DFT results

We ran rSCAN on a neutral titanium-on-iridium antisite in Al6CuIrTi (space group No. 99) (36-atom supercell) and found that its electronic density of states near the Fermi level (within about 0.4 eV) is 0.441 states/eV per atom.

Measurements on Mn3Si (Fm-3m) find an ordered moment of 2 μB (Heusler type, for Mn, Mn I site, approximate). When D03 trimanganese silicide is calculated with r2SCAN, the electronic density of states near the Fermi level (within about 0.4 eV) is 0.641 states/eV per atom, the spin polarization near the Fermi level is -37.38 % and the largest local magnetic moment (spin contribution) is 1.700 Bohr magnetons.